Computed values

compound, symmetry, case, method, remark, result
chalcopyrite MgSiAs2, -, -, HSE06, -, electronic permittivity 8.48; refractive index 2.91; birefringence 0.060; reflectance below the gap 0.239; electronic polarisability 15.9 Å³ per formula unit
sodium terbium selenide NaTbSe2, #166, calculated at 600 K, r2SCAN+rVV10, -, lattice thermal conductivity within one 100 nm grain (a) 2.0 W/(m K); lattice thermal conductivity within one 100 nm grain (b) 2.0 W/(m K); lattice thermal conductivity within one 100 nm grain (c) 0.68 W/(m K)
calcium yttrium oxide CaY2O4, #63, -, r2SCAN, -, mean phonon frequency (Ca) 197 cm-1; mean phonon frequency (Y) 197 cm-1; mean phonon frequency (O) 377 cm-1
rubidium potassium zinc antimonide RbKZn2Sb2, #164, calculated at 300 K, r2SCAN+rVV10, -, median speed (heat carriers along the worst direction) 1.5 km/s; median lifetime (heat carriers along the worst direction) 16 ps
AsP5, #8, -, r2SCAN and r2SCAN+rVV10, -, electronic permittivity 11.9; ionic permittivity 0.24; refractive index 3.44; birefringence 0.788; reflectance below the gap 0.302; electronic polarisability 23.3 Å³ per formula unit
SrCaY4S8, R3m, at 600 K, r2SCAN+rVV10, -, cubic forces at classical thermal displacements percent of harmonic 28; four phonon percent of heat carrying phonons scattering 12; tunnelling percent of conductivity 13
NaBaP3O6N3H3, #12, -, r2SCAN, -, highest phonon frequency 3453 cm-1; highest longitudinal phonon frequency at gamma 3453 cm-1; mean phonon frequency 709 cm-1; Debye temperature of the mean phonon frequency 1360 K; widest phonon gap 1929 cm-1; zero point energy 131.8 meV/atom
Ta-Be compound TaBe3, #166, -, r2SCAN, -, mean phonon frequency (Ta) 151 cm-1; mean phonon frequency (Be) 515 cm-1
Sr-Sn compound Sr5Sn3, #140, electrons, HSE06 + spin-orbit coupling, -, Seebeck coefficient at 900 K (doping 1e+18 per cm³) -69 μV/K; Seebeck coefficient at 900 K (doping 1e+19 per cm³) -70 μV/K; Seebeck coefficient at 900 K (doping 1e+20 per cm³) -79 μV/K; Seebeck coefficient at 900 K (doping 1e+21 per cm³) -66 μV/K
TlGdTe2, R-3m, -, r2SCAN+rVV10, -, isochoric specific heat at 298 K 0.159 J/(g K)
strontium chromium tin oxide Sr3CrSn2O9, #12, -, HSE06, -, electronic permittivity 4.36; refractive index 2.09; birefringence 0.097; reflectance below the gap 0.124; electronic polarisability 23.9 Å³ per formula unit
MnSO4·5H2O, #2, -, r2SCAN+U+rVV10, -, calculated least direct gap 3.89 eV
La2GeI2, #164, -, r2SCAN+rVV10, -, mean on site force constant (La) 98 N/m; mean on site force constant (Ge) 85 N/m; mean on site force constant (I) 45 N/m
BaNd2ZnS5, I4/mcm, at 300 K, r2SCAN, -, frequency below which heat is carried in 100 nm grains (50%) 48 cm-1; frequency below which heat is carried in 100 nm grains (90%) 146 cm-1
zinc-blende MgSe, F-43m, -, r2SCAN, -, Frohlich mass (hole) 1.5 m_e; Frohlich mass (electron) 0.22 m_e
Ba-Mg-Bi compound Ba2MgBi2, #36, electrons, r2SCAN + spin-orbit coupling, "The undoped crystal's own electrons and holes change the coefficient by 10 μV/K or more up to 10¹⁸ per cm³ at 600 K and up to 10¹⁹ at 900 K, and the second set's often at heavier doping and lower temperature too. Those values hang on the gap, and on giving electrons and holes the same relaxation time. r2SCAN usually makes a gap too narrow. HSE06 gives these bands a gap of 0.47 eV", Seebeck coefficient at 300 K (doping 1e+18 per cm³) -390 μV/K; Seebeck coefficient at 300 K (doping 1e+19 per cm³) -206 μV/K; Seebeck coefficient at 300 K (doping 1e+20 per cm³) -70 μV/K; Seebeck coefficient at 300 K (doping 1e+21 per cm³) -28 μV/K
bismuth cobalt oxide Bi3CoO7, #40, -, r2SCAN+U, -, rms displacement along one axis at 298 K (Bi) 0.075 Å; rms displacement along one axis at 298 K (Co) 0.064 Å; rms displacement along one axis at 298 K (O) 0.089 Å
lanthanum yttrium chromium nitride LaYCrN4, #11, -, r2SCAN, has imaginary modes, electronic permittivity 6.93; refractive index 2.63; birefringence 0.049; reflectance below the gap 0.202; electronic polarisability 16.0 Å³ per formula unit; highest polar longitudinal frequency 943 cm-1
Ti8CN7, #225, -, r2SCAN, -, vibrational free energy (50 K) 75 meV/atom; vibrational free energy (100 K) 75 meV/atom; vibrational free energy (200 K) 70 meV/atom; vibrational free energy (298 K) 58 meV/atom; vibrational free energy (600 K) -12 meV/atom; vibrational free energy (1000 K) -160 meV/atom
chalcopyrite AgAlSe2, -, electrons, HSE06 + spin-orbit coupling, -, Seebeck coefficient at 300 K (doping 1e+18 per cm³) -267 μV/K; Seebeck coefficient at 300 K (doping 1e+19 per cm³) -102 μV/K; Seebeck coefficient at 300 K (doping 1e+20 per cm³) -26 μV/K
silver copper titanium telluride AgCuTiTe3, #12, holes, HSE06 + spin-orbit coupling, -, Seebeck coefficient at 600 K (doping 1e+18 per cm³) 216 μV/K; Seebeck coefficient at 600 K (doping 1e+19 per cm³) 383 μV/K; Seebeck coefficient at 600 K (doping 1e+20 per cm³) 213 μV/K; Seebeck coefficient at 600 K (doping 1e+21 per cm³) 68 μV/K
Bi3O4F, R-3m, holes, HSE06 + spin-orbit coupling, -, Seebeck coefficient at 600 K (doping 1e+18 per cm³) 801 μV/K; Seebeck coefficient at 600 K (doping 1e+19 per cm³) 603 μV/K; Seebeck coefficient at 600 K (doping 1e+20 per cm³) 405 μV/K; Seebeck coefficient at 600 K (doping 1e+21 per cm³) 210 μV/K
SnVO4, Cmmm, -, r2SCAN+U, -, rms displacement along one axis at 0 K (Sn) 0.030 Å; rms displacement along one axis at 0 K (V) 0.038 Å; rms displacement along one axis at 0 K (O) 0.053 Å
As2S5, C2/c, -, r2SCAN+rVV10, -, vibrational free energy (50 K) 38 meV/atom; vibrational free energy (100 K) 33 meV/atom; vibrational free energy (200 K) 13 meV/atom; vibrational free energy (298 K) -16 meV/atom; vibrational free energy (600 K) -148 meV/atom; vibrational free energy (1000 K) -381 meV/atom
Fe-Ga compound FeGa, #166, -, r2SCAN, -, rms displacement along one axis at 0 K (Fe) 0.042 Å; rms displacement along one axis at 0 K (Ga) 0.044 Å
Cd2SnGeP4, #82, calculated at 300 K, r2SCAN, -, frequency below which heat is carried in 100 nm grains (50%) 53 cm-1; frequency below which heat is carried in 100 nm grains (90%) 116 cm-1
copper magnesium selenide Cu2MgSe2, #166, holes, r2SCAN + spin-orbit coupling, "The undoped crystal's own electrons and holes change the coefficient by 10 μV/K or more up to 10¹⁸ per cm³ at 600 K and up to 10¹⁹ at 900 K, and the second set's often at heavier doping and lower temperature too. Those values, of which some even have their sign reversed, hang on the gap, and on giving electrons and holes the same relaxation time. r2SCAN usually makes a gap too narrow. HSE06 gives these bands a gap of 1.27 eV", Seebeck coefficient at 300 K (doping 1e+18 per cm³) 556 μV/K; Seebeck coefficient at 300 K (doping 1e+19 per cm³) 370 μV/K; Seebeck coefficient at 300 K (doping 1e+20 per cm³) 228 μV/K; Seebeck coefficient at 300 K (doping 1e+21 per cm³) 103 μV/K
BaAsF, #63, -, r2SCAN+rVV10, without LO-TO splitting, highest zone-center phonon frequency 252 cm⁻¹
Al2TeO6, P42/mnm, -, r2SCAN, -, rms displacement along one axis at 0 K (Al) 0.042 Å; rms displacement along one axis at 0 K (Te) 0.025 Å; rms displacement along one axis at 0 K (O) 0.049 Å
CaBiSbO6, #163, -, r2SCAN, without LO-TO splitting, highest zone-center phonon frequency 647 cm⁻¹
cesium indium oxide CsIn3O5, #62, -, r2SCAN, -, "rms displacement at 298 K (Cs, a) 0.140 Å; rms displacement at 298 K (Cs, b) 0.096 Å; rms displacement at 298 K (Cs, c) 0.136 Å; rms displacement at 298 K (In, a) 0.089 Å; rms displacement at 298 K (In, b) 0.073 Å; rms displacement at 298 K (In, c) 0.083 Å"
strontium lead nickel oxide Sr3PbNiO6, #167, calculated at 300 K, r2SCAN+U, -, lattice thermal conductivity (a) 3.8 W/(m K); lattice thermal conductivity (b) 3.8 W/(m K); lattice thermal conductivity (c) 5.7 W/(m K)